tetragonal InZnSc$_{2}$ (P4/mmm) by DFT (PBEsol) → elastic Debye temperature θ$_{D}$ 333.6 K
tetragonal W$_{3}$Nb$_{2}$Ta (P4/mmm) by DFT (r2SCAN) → volume per atom 16.8 Å³ per atom
monoclinic ordered In$_{0.25}$Ga$_{0.75}$P$_{0.75}$Sb$_{0.25}$ (Pm) by DFT (PBEsol) → lowest zone-centre optic mode frequency (negative when imaginary) 42.78 1/cm
monoclinic strontium diazenide (C2/c) by DFT (r2SCAN) → lowest zone-centre optic mode frequency (negative when imaginary) 116.1 1/cm